Computed values

We ran HSE06 on CdAu₂SnTe₂Se₂ (space group C2, no. 5) and found that its theoretical E_gap is 1.7 eV.